compound & symmetry & theory & bulk modulus [GPa] \\
\hline
Ir$_{4}$Rh$_{3}$ & I4/mmm & r2SCAN & 335 \\
Ga$_{2}$Rb$_{2}$P$_{2}$S$_{9}$ & Pmn2$_{1}$ & r2SCAN+rVV10 & 18 \\
Pt$_{5}$PdV$_{4}$ & P4/mmm & r2SCAN & 220 \\
La$_{8}$O$_{8}$Te$_{3}$Se & P4/mmm & r2SCAN & 72 \\
sodium uranyl tricarbonate & Cc & r2SCAN & 44 \\
Fe$_{2}$CaSi$_{4}$O$_{12}$ & C2 & r2SCAN+U & 120 \\
Zn$_{7}$Pt & Fm-3m & r2SCAN & 122 \\
SrMo$_{2}$O$_{16}$P$_{4}$ & P2$_{1}$/c & r2SCAN+U & 79 \\
Er$_{2}$Na$_{2}$B$_{2}$TeO$_{10}$ & P2$_{1}$/c & r2SCAN & 113 \\
Co$_{2}$YCP & Cmcm & r2SCAN & 173 \\
C$_{22}$H$_{28}$Cl$_{6}$O$_{9}$ & R3m & r2SCAN+rVV10 & 15 \\
Al$_{3}$IrMg$_{2}$ & P6$_{3}$/mmc & r2SCAN & 108 \\